Simulation summary

## amorphous Ge18As5Te40S37
r2SCAN+rVV10 results
remark: a learned potential made the glass; the alloy has partly unmixed
static dielectric constant: 16.3

## amorphous 62.5ZrO2·33.3HfO2·4.2La2O3
r2SCAN results
remark: a learned potential made the glass
static dielectric constant: 22.110

## amorphous La43Al22Hf18Zr17 oxynitride with 46% N
r2SCAN results
remark: a learned potential made the glass
static dielectric constant: 22.944

## a-In18Ge31Te10S41
r2SCAN results
remark: a learned potential made the glass
static dielectric constant: 23.649

## amorphous 44.4SnO2·38.6ZnO·17Ga2O3
r2SCAN results
remark: a learned potential made the glass
static dielectric constant: 14.253

## amorphous 69.4SiO2·26.9GeO2·3.6Al2O3
r2SCAN results
remark: a learned potential made the glass
static dielectric constant: 4.348

## amorphous 73.9SiO2·17.4CaO·8.7P2O5
r2SCAN results
remark: a learned potential made the glass
static dielectric constant: 4.774

## a-Ge33Te67
r2SCAN results
remark: a learned potential made the glass
static dielectric constant: 27.484